Simulation summary

scalar-relativistic CCSD(T) predicts that an isolated pair of neutral P and Ta atoms (lowest electronic state found, relative to the separate atoms) (remark: not checked against measurements) has a pair potential V(r) at r = 0.45 Å of 2138.8 eV, a pair potential V(r) at r = 0.5 Å of 1537.6 eV, a pair potential V(r) at r = 0.6 Å of 836.5 eV, a pair potential V(r) at r = 0.7 Å of 492.0 eV and a pair potential V(r) at r = 0.8 Å of 305.3 eV.
HSE06 on r²SCAN geometries gives an O atom (bonded to 4 In; 3.58 Å from the defect) at interstitial H (charge -1; as a hydroxyl; nearest metals Ga at 2.4 Å, Ga at 2.5 Å, In at 2.7 Å, Ga at 2.8 Å and In at 3.0 Å) in indium gallium oxide (amorphous, 3 In per 1 Ga) (remark: such values missed their lab check; a learned potential made the glass; it may ionize in a larger cell; metals trap two of the electrons, and in HSE06 such forms are almost never as stable as charge +1; includes a lasting rearrangement of the glass; the sign means little, as η is near 1) a nuclear quadrupole coupling constant C_Q of ¹⁷O of -2.17 MHz.
PBE0-D3(BJ)/SMD//B3LYP-D4 gives the aqueous cleavage of the Mo-O bond of MoO2(OH)-OMoO2OH (a cluster model of MoO3) by two HF (3 further explicit waters, etchant at 1 mol/L, its parts already together, an alternative to the lowest path found, a path on which the metal first binds the new group) (remark: this method missed its lab check; the metal has fewer neighbors than in many solids, so may react far more easily than its film; the metal may hold too few waters; ωB97M-V's barriers on metals are below measured ones; forms with a further bridge, which can be much lower, were left out) a maximum Gibbs energy rise from the reactants or any minimum to a later transition state at 25 °C of 27.7 kJ/mol.
PBEsol + defect scattering theory gives a vanadium self-interstitial in Al3V [I4/mmm, #139] (tetragonal D0_22-ordered, space group I4/mmm (No. 139)) (remark: not checked against measurements; only the initial slope, as a whole at.% may add far less; may not be converged with the cell's size; a host atom left its site as it relaxed) a Tr(Δρ0)/(3c) (c → 0) of 287 μΩ cm per at.%.
r2SCAN gives a Ga atom (bonded to 5 O at 1.86 to 2.18 Å) in a-InGaZnO4 model prepared by cooling at 270 K/ps (no defects, quench #7) (remark: such values missed their lab check; a learned potential made the glass) a C_Q(⁷¹Ga) of -16.1 MHz and a quadrupolar asymmetry of 0.81.
LDA predicts that wurtzite AlN with Y on 16.7% of the cation sites, with the dopants filling adjacent basal planes in turn (stress-free, Al40Y8N48 cell, uniform polarization reversal through the layered hexagonal structure) (remark: the same calculation in r2SCAN+rVV10 missed its lab check; real films switch at far lower fields) has an intrinsic coercive field from max. dE/dP along the path, forward switching of 26.3 MV/cm and an intrinsic coercive field for backward switching, from the steepest slope of the energy path of 26.3 MV/cm.
LC-ωPBE-D3(BJ)/SMD//B3LYP-D4 gives Si–C bond cleavage by aqueous OH⁻ in the low-k organosilicate cluster model Si(OSiH3)2(OH)-CH3 (3 additional explicit water molecules, 1 M etchant, associative mechanism) (remark: this method missed its lab check; the change with temperature is unreliable) a log10 k (Eyring, per bond, k in s⁻¹, 80 °C, 1 M etchant) of -10.3.
HSE06 predicts that the point defect Cr_{Ge} in diamond-cubic Ge [Fd-3m, #227] (net charge: -1, number of unpaired electrons: 3) (remark: from a small supercell, whose images affect the defect strongly) has an on-site force constant of Cr along the softest direction of 8.7 eV/Å², a middle eigenvalue of the on-site force-constant matrix of Cr of 8.7 eV/Å² and an on-site force constant of Cr along the stiffest direction of 11.7 eV/Å².
r²SCAN+rVV10 gives isolated Ru atom on free-standing monolayer 1H-MoS2 containing a tilt grain boundary of misorientation angle 21.8° made of 5- and 7-membered rings with S-S homoelemental bonds (at the top of the penetration barrier) a deformation energy of the sheet of 1.68 eV.
ωB97M-V//ωB97X-D3(BJ) predicts that the vapor-phase elimination of atomic Cl from WCl4 to give WCl3 (remark: not checked against measurements) has a bond dissociation energy at 0 K of 3.80 eV.
r²SCAN+rVV10 predicts that the reaction SiH3CH3(g) → SiH2CH3* + H* (dissociative adsorption) at two bonded surface atoms (bare Ge and bare Ge) on H/Si(110) surface, H-covered everywhere but the reaction site (A = 1.25 nm² per surface cell) (remark: this method missed its lab check on barriers) has an activation barrier relative to the adsorbed state of 0.68 eV, a saddle-point energy relative to the separated reactants of 0.25 eV, a reverse activation energy of 2.04 eV and an overall energy barrier (largest rise from any state to a later one) of 0.68 eV.
ωB97M-V/SMD//B3LYP-D4 gives the aqueous cleavage of the Si-N bond of Si(NH2)2F-NHSiH3 (a cluster model of silicon nitride) by water (helped by NH4⁺) (3 further explicit waters, etchant at 1 mol/L, associative path) (remark: this method missed its lab check) a free energy of the pre-reaction complex with respect to the isolated reactants at 25 °C of 27.5 kJ/mol, a ΔG_TS1 relative to the sum of the isolated reactants (Si–O bond making, T = 25 °C) of 44.8 kJ/mol, a free energy of intermediate 1 (adduct) at 25 °C with respect to the separated reactants of 36.0 kJ/mol, a TS2 free energy referenced to the free reactants (H-transfer step, T = 25 °C) of 45.7 kJ/mol, a G(INT2, adduct) − G(separated reactants) at 25 °C of 33.5 kJ/mol and a Gibbs energy ΔG of transition state 3 (involving 2 hydrogen transfers) at 25 °C referenced to the reactants at infinite separation of 40.4 kJ/mol.
r2SCAN predicts that a Zn atom (neighbours O at 2.03, 2.06, 2.14 and 2.16 Å; H at 1.64 Å; nearest metal Zn at 2.62 Å; 1.64 Å from the defect) at interstitial H (charge -1; as H on metal; nearest metals Zn at 1.6 Å, Zn at 1.7 Å, Zn at 2.7 Å, Zn at 2.7 Å and Zn at 2.8 Å) in indium zinc oxide (amorphous, 1 In per 5 Zn) (remark: not checked against measurements; a learned potential made the glass; usually not the lowest form at this charge; without the cell's charged background, about 0.2 eV higher per unit of positive charge; with the core hole its sign may differ) has an initial-state Zn 1s binding energy relative to the average for zinc in the defect-free film of 0.44 eV and a change in the atom's initial-state Zn 1s binding energy on introducing the defect of -0.16 eV.
PBEsol gives the band of the antisymmetric deformation of SiH3 bonded to Ge (4 modes per cell) at the reacting site after the step Si2H6(g) → SiH3* + SiH3* (at the two atoms of one dimer (bare Ge and bare Ge)) on Si(001)-(2×1) surface terminated with hydrogen except at the reaction site (in-plane cell area of 2.4 nm²) (remark: the product may have lower forms) a mean harmonic wavenumber weighted by IR intensity of 887 cm⁻¹.
ωB97M-V//ωB97X-D3(BJ) predicts that the gas-phase oxidative addition Mo(CH2CHCH2)Cp(CO) + HCl → MoH(CH2CHCH2)CpCl(CO) (remark: this method missed its lab check on activation energies; part of the path wasn't followed, so the barrier may be higher) has a H(TS) − H(separated reactants) at 298 K on the singlet (S = 0) surface of -44.7 kJ/mol.
PBEsol (partly with r²SCAN force constants) + T-matrix and Boltzmann transport predicts that the point defect Sc_{Si} in beta-Si3N4 [P63/m, #176] (q = -1, without phonon-carrier scattering, orientational average) (remark: the same calculation in r2SCAN missed its lab check on dopants that give free carriers; the defect's scattering is probably a little low; this method makes the pure crystal's conductivity far too high) has a lattice thermal conductivity at 300 K for a defect concentration of 1 × 10¹⁷ cm⁻³ of 162 W/(m K), a phonon thermal conductivity at 300 K and a defect density of 1 × 10¹⁸ cm⁻³ of 158 W/(m K), a lattice thermal conductivity at 300 K for a defect concentration of 1 × 10¹⁹ cm⁻³ of 131 W/(m K) and a lattice contribution to the thermal conductivity at 300 K with 1 × 10²⁰ defects per cm³ of 67.4 W/(m K).